compound, space group, case, functional, result
CuMnF6, P-1, temperature: 300, Boltzmann equation in the hybrid HSE06, "mean phonon Γ/ω (HSE06, 300 K) 3.6 %; wave-like tunneling fraction of κ_L at 300 K from the Boltzmann transport equation with HSE06 10.21 %"
NiGeO3, R-3, -, Boltzmann equation in the hybrid HSE06, "mean phonon Γ/ω (HSE06, 300 K) 1.3 %"
CrF2, Pbca, temperature: 300, Boltzmann equation in the hybrid HSE06, "mean phonon Γ/ω (HSE06, 300 K) 2.8 %; wave-like tunneling fraction of κ_L at 300 K from the Boltzmann transport equation with HSE06 7.84 %"
PdCr2F8, P-1, temperature: 300, Boltzmann equation in the hybrid HSE06, "mean phonon Γ/ω (HSE06, 300 K) 1.9 %; wave-like tunneling fraction of κ_L at 300 K from the Boltzmann transport equation with HSE06 5.65 %"
HoCu3CrTi3O12, R-3, temperature: 300, Boltzmann equation in the hybrid HSE06, "mean phonon Γ/ω (HSE06, 300 K) 3.2 %; wave-like tunneling fraction of κ_L at 300 K from the Boltzmann transport equation with HSE06 28.65 %"
GaV2O4F, C2/m, temperature: 300, Boltzmann equation in the hybrid HSE06, "mean phonon Γ/ω (HSE06, 300 K) 0.9 %; wave-like tunneling fraction of κ_L at 300 K from the Boltzmann transport equation with HSE06 1.66 %"
Ca3Ta4Nb2O12, Cmm2, temperature: 300, Boltzmann equation in the hybrid HSE06, "mean phonon Γ/ω (HSE06, 300 K) 0.5 %; wave-like tunneling fraction of κ_L at 300 K from the Boltzmann transport equation with HSE06 3.63 %"
BaNd2MnO5, I4/mcm, temperature: 300, Boltzmann equation in the hybrid HSE06, "mean phonon Γ/ω (HSE06, 300 K) 5.6 %; wave-like tunneling fraction of κ_L at 300 K from the Boltzmann transport equation with HSE06 29.04 %"
Cs2CuCdInS4, Cc, temperature: 300, Boltzmann equation in the hybrid HSE06, "mean phonon Γ/ω (HSE06, 300 K) 11.1 %"
CuGeF6, P-1, temperature: 300, Boltzmann equation in the hybrid HSE06, "mean phonon Γ/ω (HSE06, 300 K) 3.3 %; wave-like tunneling fraction of κ_L at 300 K from the Boltzmann transport equation with HSE06 9.27 %"
Mg7CrS8, I4/mmm, temperature: 300, Boltzmann equation in the hybrid HSE06, "mean phonon Γ/ω (HSE06, 300 K) 1.9 %"
pyrochlore Lu2V2O7, -, temperature: 300, Boltzmann equation in the hybrid HSE06, "mean phonon Γ/ω (HSE06, 300 K) 18.0 %"